Relaxed structures from a DFT study of Se on Zn's site in ZnSe (F-43m)

They can include metastable forms, forms that only their symmetry keeps from distorting, and reference structures, such as a clean host or a free molecule. Many lattices were held, and may come from another functional. Learned potentials proposed many of the starting structures, and made any amorphous part.

A supercell with the defect (109 Se and 107 Zn atoms, charge +2), relaxed in r2SCAN:
216
Lattice="0 16.9995 0 -16.9995 0 0 0 0 16.9995" pbc="T T T"
Zn -11.299 0 0.001
Zn -5.705 0 0
Zn -8.501 2.84 0.001
Zn -5.678 5.677 0.003
Zn 0 5.7 0
Zn -14.16 8.498 0.001
Zn -8.499 8.5 0
Zn -2.84 8.498 0
Zn -11.322 11.322 0.003
Zn 0 11.295 0
Zn -8.501 14.159 0
Se -0.006 16.997 0.003
Zn -2.906 2.906 0.071
Zn -14.095 14.094 0.071
Se -9.91 1.419 1.419
Se -4.275 1.42 1.417
Se -12.747 4.253 1.427
Se -7.086 4.253 1.416
Se -1.419 4.273 1.419
Se -15.581 7.09 1.419
Se -9.916 7.084 1.418
Se -4.253 7.085 1.416
Se -12.746 9.913 1.416
Se -7.082 9.917 1.417
Se -1.419 9.908 1.419
Se -15.58 12.724 1.417
Se -9.914 12.746 1.416
Se -4.25 12.749 1.426
Se -12.727 15.581 1.419
Se -7.091 15.581 1.419
Se -15.503 1.498 1.51
Se -1.485 15.514 1.483
Zn -8.501 0 2.84
Zn -11.313 2.838 2.838
Zn -14.162 5.686 2.838
Zn -8.5 5.673 2.838
Zn -11.326 8.499 2.838
Zn -5.673 8.5 2.837
Zn 0 8.498 2.84
Zn -8.499 11.327 2.837
Zn -2.836 11.313 2.837
Zn -5.686 14.163 2.837
Zn -2.905 0.08 2.904
Zn -5.69 2.853 2.853
Zn -0.071 2.906 2.906
Zn -2.853 5.688 2.852
Zn -14.146 11.309 2.853
Zn -16.919 14.095 2.905
Zn -11.311 14.147 2.853
Zn -14.095 16.929 2.905
Se -1.426 12.75 4.25
Se -4.25 15.574 4.25
Se -12.745 1.428 4.255
Se -7.085 1.416 4.253
Se -1.418 1.419 4.275
Se -15.572 4.255 4.255
Se -9.914 4.252 4.252
Se -4.254 4.253 4.253
Se -12.747 7.085 4.252
Se -7.083 7.084 4.251
Se -1.416 7.085 4.253
Se -15.584 9.914 4.253
Se -9.915 9.916 4.251
Se -4.251 9.916 4.251
Se -12.746 12.745 4.253
Se -7.083 12.749 4.251
Se -15.58 15.582 4.275
Se -9.914 15.584 4.253
Zn -5.675 0.004 5.675
Zn 0 0 5.704
Zn -14.162 2.838 5.688
Zn -8.5 2.837 5.674
Zn -2.853 2.853 5.69
Zn -11.332 5.668 5.669
Zn -5.672 5.672 5.671
Zn -0.003 5.677 5.678
Zn -14.162 8.499 5.674
Zn -8.5 8.5 5.672
Zn -2.837 8.5 5.673
Zn -16.996 11.324 5.675
Zn -11.327 11.327 5.672
Zn -5.667 11.332 5.667
Zn -14.146 14.146 5.69
Zn -8.499 14.162 5.673
Zn -2.837 14.163 5.687
Zn -11.322 16.997 5.678
Se -15.58 1.419 7.091
Se -9.915 1.418 7.084
Se -4.253 1.416 7.085
Se -12.748 4.252 7.086
Se -7.084 4.252 7.084
Se -1.416 4.253 7.085
Se -15.581 7.084 7.085
Se -9.916 7.083 7.083
Se -4.251 7.084 7.083
Se -12.748 9.916 7.084
Se -7.082 9.917 7.082
Se -1.418 9.917 7.082
Se -15.584 12.746 7.085
Se -9.915 12.748 7.083
Se -4.251 12.749 7.084
Se -12.746 15.584 7.085
Se -7.083 15.582 7.082
Se -1.419 15.58 7.091
Zn -14.159 0 8.5
Zn -8.499 0 8.5
Zn -2.84 0 8.501
Zn -11.327 2.837 8.5
Zn -5.674 2.837 8.5
Zn 0 2.84 8.5
Zn -14.163 5.673 8.501
Zn -8.5 5.672 8.5
Zn -2.837 5.674 8.5
Zn -11.328 8.499 8.5
Zn -5.672 8.5 8.499
Zn 0 8.5 8.5
Zn -14.162 11.326 8.5
Zn -8.5 11.327 8.499
Zn -2.837 11.326 8.499
Zn -11.326 14.162 8.5
Zn -5.673 14.162 8.499
Zn 0 14.159 8.501
Se -12.747 1.416 9.915
Se -7.084 1.418 9.915
Se -1.419 1.419 9.909
Se -15.584 4.253 9.915
Se -9.916 4.251 9.916
Se -4.251 4.252 9.914
Se -12.748 7.083 9.916
Se -7.083 7.083 9.916
Se -1.418 7.084 9.916
Se -15.581 9.915 9.916
Se -9.916 9.916 9.916
Se -4.251 9.916 9.915
Se -12.747 12.748 9.914
Se -7.084 12.748 9.915
Se -1.416 12.746 9.914
Se -15.58 15.581 9.909
Se -9.916 15.582 9.916
Se -4.253 15.583 9.914
Zn -11.324 0.003 11.324
Zn 0 0 11.298
Zn -8.5 2.837 11.327
Zn -2.837 2.838 11.313
Zn -14.149 2.851 11.313
Zn -16.996 5.676 11.324
Zn -11.329 5.67 11.329
Zn -5.668 5.667 11.331
Zn -14.163 8.499 11.327
Zn -8.5 8.499 11.328
Zn -2.838 8.499 11.326
Zn -11.332 11.331 11.332
Zn -5.672 11.327 11.327
Zn -0.003 11.322 11.323
Zn -2.853 14.146 11.311
Zn -14.161 14.162 11.313
Zn -8.5 14.162 11.326
Zn -5.677 16.997 11.322
Se -15.583 1.417 12.729
Se -9.915 1.416 12.747
Se -4.255 1.428 12.744
Se -12.748 4.251 12.748
Se -7.085 4.252 12.748
Se -1.427 4.253 12.747
Se -15.584 7.084 12.747
Se -9.916 7.083 12.748
Se -4.252 7.085 12.747
Se -12.748 9.914 12.748
Se -7.084 9.915 12.748
Se -1.416 9.913 12.746
Se -15.571 12.744 12.744
Se -9.914 12.748 12.747
Se -4.254 12.745 12.746
Se -12.747 15.573 12.747
Se -7.086 15.584 12.746
Se -1.419 15.58 12.725
Zn -14.101 0.068 14.1
Zn -16.933 2.899 14.101
Zn -11.313 2.85 14.149
Zn -14.149 5.686 14.149
Zn -2.854 11.308 14.146
Zn -5.69 14.146 14.146
Zn -0.071 14.093 14.093
Zn -2.906 16.926 14.092
Zn -8.5 -0.001 14.16
Zn -5.687 2.838 14.162
Zn -8.501 5.672 14.163
Zn -2.838 5.686 14.162
Zn -11.327 8.499 14.163
Zn -5.674 8.499 14.162
Zn -0.001 8.499 14.16
Zn -14.162 11.312 14.162
Zn -8.5 11.325 14.162
Zn -11.313 14.161 14.162
Se -1.512 1.497 15.501
Se -15.503 15.49 15.501
Se -12.729 1.417 15.583
Se -7.091 1.419 15.58
Se -15.583 4.27 15.583
Se -9.915 4.252 15.584
Se -4.255 4.255 15.572
Se -12.747 7.084 15.584
Se -7.085 7.084 15.581
Se -1.419 7.09 15.581
Se -15.58 9.908 15.58
Se -9.916 9.915 15.581
Se -4.253 9.914 15.584
Se -12.745 12.744 15.572
Se -7.085 12.746 15.584
Se -1.417 12.723 15.579
Se -9.91 15.581 15.581
Se -4.276 15.582 15.579
Zn -14.101 2.899 16.933
Zn -2.906 14.093 16.917
Zn -11.324 5.675 16.997
Zn -5.675 11.324 16.996
